[r2SCAN] In₂Al₂N₃P (Pmm2, no. 25): volume = 15 Å³/atom